First-principles data

zinc-blende AlAs in F-43m, C on As's site next to O on As's site, charge 0, Cs symmetry by RPBE at r²SCAN's lattice (remark: further local modes may be missing) -> bond length C-Al (the shortest at the defect, 64-site cell, one k-point) 1.960 Å, mean distance from O to 3 Al neighbours (for the defect's O, 64-site cell, one k-point) 1.943 Å